DFT results

PBEsol+SOC run on TeO3 in R-3c, In substituting for Te, 1 in 8 finished: total magnetic moment per cell = 3 μB, largest local magnetic moment (spin contribution) = 0.261 μB, largest absolute orbital contribution to an atom's magnetic moment = 0.002 μB
BEEF-vdW run on monoclinic As4 Mo1 V1 in Cm, (0 1 0) surface, film 4.9 angstroms in thickness finished: E_vac − EF = 4.71 eV
TM run on orthorhombic Ge3 Hf3 Ni2 in Cmcm finished: DOS near EF (about ±0.4 eV) = 0.537 states/eV per atom
PBEsol run on trigonal Mg1 Pb1 S3 Sn1 in P3m1 finished: incompressibility = 65 GPa
optB86b-vdW run on orthorhombic Ge1 Ir2 La1 P1 in Cmme, Pb substituting for Ge, 1/6 substitution (remark: doubtful: it includes the strain energy of another functional's geometry) finished: ΔE_sub = 1.79 eV
PBEsol run on orthorhombic Co3 Ir3 Ta1 W1 in Amm2, Ru substituting for Ir (site 1 of 2), 1/12 substitution finished: DOS near EF (about ±0.4 eV) = 0.729 states/eV per atom
HISS run on Ti3Ru2Pt in P4/mmm, (101) surface, 11.7 Å film finished: E_vac − EF = 3.58 eV
mBEEF run on rhombohedral Ge1 Mn3 Nb2 in R-3m, neutral Ge-site vacancy, simulation box of 24 atoms (remark: doubtful) finished: total magnetic moment per cell = 22.43 μB